Simulation summary

Q: What does r2SCAN+rVV10 give for tetragonal ordered Ta₀.₅Nb₂.₅Te₂ [P4mm]?
A: The net magnetic moment μ is 0.00 μB/atom.

Task: estimate the r2SCAN+rVV10 result for hexagonal ZrBeSi [P6₃/mmc].
Answer: net magnetic moment μ 0.00 μB/atom

Q: What does r2SCAN+rVV10 give for KI3Cl2 [C2]?
A: The net magnetic moment μ is 0.00 μB/atom.

Q: What does r2SCAN give for monoclinic TlTeO₂F [Cm]?
A: The net magnetic moment μ is 0.00 μB/atom.

Task: estimate the r2SCAN result for half-Heusler TiRhSb.
Answer: net magnetic moment μ 0.00 μB/atom

Task: estimate the r2SCAN+rVV10 result for hexagonal AlTeI [P6₃mc].
Answer: net magnetic moment μ 0.00 μB/atom

Task: estimate the r2SCAN+rVV10 result for triclinic ScMoO₄ [P-1].
Answer: net magnetic moment μ 0.00 μB/atom

Task: estimate the optB86b-vdW result for rhombohedral LiTe₃ [R-3m].
Answer: net magnetic moment μ 0.00 μB/atom

Q: What does PBEsol give for tetragonal KBiTi₂O₆ [P4mm]?
A: The net magnetic moment μ is 0.00 μB/atom.

Task: estimate the r2SCAN+rVV10 result for ReSi2CN3 [R3m].
Answer: net magnetic moment μ 0.00 μB/atom

Task: estimate the r2SCAN result for orthorhombic ZnAl₂As₄ [Pna2₁].
Answer: net magnetic moment μ 0.00 μB/atom

Q: What does r2SCAN give for orthorhombic MgCr₄SiB₄ [Cmmm]?
A: The net magnetic moment μ is 0.00 μB/atom.